Calculated properties

CaPt3O4 (Pm-3n), neutral calcium vacancy, 32-atom cell / PBE / average outward relaxation of the first-neighbor shell around the defect: 0.111 Å / maximum atomic displacement in the host lattice: 0.111 Å
Mg2GeSiN4 (Pc), carbon-for-nitrogen substitution (site 2 of 4), 1 in 16 / LDA / total spin magnetic moment of the cell: 1 Bohr magnetons / max. atomic spin moment ms: 0.313 Bohr magnetons
Sc2TaNbO8 (010) (Cmmm), 10.4 Å film / PBEsol / valence band maximum below the vacuum level: 6.98 eV
In4O3Te3 (P1), neutral In vacancy (site 3 of 4), 30-atom cell, from the pure elements / PBEsol (remark: doubtful: it relaxed to a cell whose proportions differ from the given one's by over 8%) / formation energy: 2.26 eV